Simulation summary

Formula  Symmetry  Functional  High-frequency dielectric constant ε_∞  Ionic dielectric constant  Index of refraction  Double refraction  Below-bandgap Fresnel reflectance  High-frequency polarizability α_∞ [Å³ per formula unit]
C8H6CdClN3O3S  P21  r2SCAN and r2SCAN+rVV10  2.94  1.55  1.71  0.210  0.069  24.3